Simulation summary

| crystal | system | method | remark | I 3d5/2 BE shift (reference: I attached to Si in SiH2I2 vapor) [eV] |
|---|---|---|---|---|
| clean Cu2O(111) slab | I atom (bonded to Cu of the surface) of reacted SiH2I2 (split into H2ISi (on Cu and O) and I (on Cu)), coverage 0.81 × 10¹⁴ cm⁻² | HSE06 ΔSCF on r2SCAN+rVV10 geometries | not checked against measurements; another termination may be more stable; the surface is metastable, as it has a lower form; includes a rearrangement of the slab; other products may be lower | -2.30 |